formula; symmetry; system; functional; E_surf [J/m²]
ZrPtSi₂; Pmn2₁; (100) slab, 4.1 Å thick; MACE-MPA-0 (machine-learned potential); 1.25
fluorite-type Al₂Cu; -; (111) slab, 9.9 Å thick; EAM (force field); 1.05